Simulation summary

monoclinic K2Se2O7 (space group C2/c, #15) by derived from HSE06, and from the study of self-trapping (r2SCAN+rVV10, with the carrier's self-interaction removed), with any spin-orbit correction → theoretical energy gap, corrected for any spin-orbit coupling, minus the depth of the self-trapped hole (STH) state measured from the VBM 2.88 eV
orthorhombic Mg2Pd5Te (space group Pbam, #55), (041) surface plane by r²SCAN → surface energy 1.0 J/m^2
rhombohedral Sc2SbTe (space group R-3m, #166) by r²SCAN → V/N 26 Å^3/atom
Ba3Lu4O9 (space group R32) by r²SCAN → G 58 GPa, Young's modulus E 150 GPa
Hf2Ag (space group I4/mcm), (101) surface by r2SCAN+rVV10 → surface energy 1.9 J/m^2
monoclinic CuMgInTe3 (space group Cm, #8) by r2SCAN+rVV10 → magnetic moment per atom 0.0 μB/atom
orthorhombic Mg3Pd3Au2 (space group Pbam, #55) by r²SCAN → G 45 GPa, Young's modulus E 120 GPa
monoclinic Zr5Se8 (space group Cm, #8) by r²SCAN → G 20 GPa, Young's modulus E 52 GPa
Sr2MgGe2O7 melilite, (102) surface plane by r²SCAN → surface energy 1.1 J/m^2
tetragonal LaAgOSe (space group P4/nmm, #129) by HSE06 → theoretical electronic band gap 2.2 eV
hexagonal Sc5Sb3S (space group P63/mcm, #193) by r²SCAN → highest magnetic moment on any atom 0.18 μ_B, μ0M 0.00 T, magnitude of the spin polarization at the Fermi level 0.00 %, min(E_non-FM) − EFM -4 meV per magnetic atom
orthorhombic Hg2BeTe3 (space group Cmc21, #36), Br_{i} center by r2SCAN+rVV10 → relaxation volume of one Br interstitial 36.2 Å^3, net cell magnetic moment change ΔM for one added Br atom 0.00 μ_B
monoclinic La2MgTiO6 (space group P21/c, #14) by r²SCAN → electronic part of the relative permittivity at the r²SCAN level 4.81
orthorhombic Pt3Si2 (space group Cmcm, #63), Ne_{i} center by r²SCAN → relaxation volume of one Ne interstitial 18.7 Å^3, net cell magnetic moment change ΔM for one added Ne atom 0.00 μ_B
orthorhombic Ta4NbRe3 (space group Pmmm, #47) by r²SCAN → G 126 GPa, Young's modulus E 328 GPa
La4CuO7 (space group C2/m) by r2SCAN+rVV10 → bulk modulus B0 133 GPa
cubic Sc2OsRh (space group Fm-3m, #225), (211) surface plane by r2SCAN+rVV10 → surface energy 2.6 J/m^2
monoclinic AlB15Se16 (space group Cm, #8) by r2SCAN+D4 → magnetic moment per atom 0.0 μB/atom
tetragonal ordered Hg0.5Zn0.5GeSb2 (space group I-4, #82) by r2SCAN+rVV10 → bulk modulus B0 53 GPa
tetragonal MnCoAl (space group I4mm, #107), (110) surface plane by r²SCAN → E_vac − EF 4.6 eV
rhombohedral Ca4Ag3In (space group R-3m, #166) by r²SCAN → magnetic moment per atom 0.0 μB/atom
tetragonal Mg4In2N (space group I41/amd, #141) by r²SCAN → minimum anti-site pair energy 1.78 eV
tetragonal Ag3Cd (space group P4/mmm, #123) by r²SCAN → V/N 18 Å^3/atom
tetragonal Sr4Hf3O10 (space group I4/mmm, #139), (001) surface plane by band alignment in G0W0 (on r2SCAN's bands) → G0W0 ionization potential of the most stable surface 5.98 eV, depth of the G0W0 conduction band minimum below the vacuum level at the most stable surface -0.03 eV
Ca2Mg2As3 (space group C2/m) by HSE06 → theoretical Eg (direct) 1.16 eV, theoretical band-gap energy (incl. SOC) 1.03 eV
TiSi2O6 (space group C2) by r²SCAN → V/N 14 Å^3/atom
α-MgPd3 (space group I4/mmm) by r2SCAN with the RPA's correction → mean energy of a vacancy set including the random-phase approximation correction 1.54 eV
orthorhombic ordered MgSn0.5Ge0.5N2 (space group Pmn21, #31) by HSE06 → theoretical electronic band gap 2.8 eV
rhombohedral HfTaC2 (space group R-3m, #166), (10-14) surface plane by PET-MAD, on structures that it relaxed and DFT didn't (remark: on (10−14), with the saddle 0.34 eV below the gas) → activation energy for dissociative chemisorption of H2O(g) (ML potential energies and geometries) 0.00 eV
tetragonal ordered CdTe0.25S0.75 (space group I-42m, #121), Va_{S}[0] center, S-rich by r2SCAN+rVV10 → E_f 2.9 eV
hexagonal RbCo2Al9 (space group P6/mmm, #191), (10-10) surface plane, nonmagnetic calculation by r²SCAN → surface energy 1.2 J/m^2
orthorhombic SrAu3 (space group Pnma, #62) by r2SCAN+rVV10 → V/N 22 Å^3/atom